NiSb$_{4}$Sn$_{3}$ (I-42m, #121) by HSE06+D3 -> theoretical bandgap energy 0.0 eV
BaCoGa$_{6}$ (P4/mmm, #123), (111) face, no spin by GGA-PBEsol -> electron work function 3.3 eV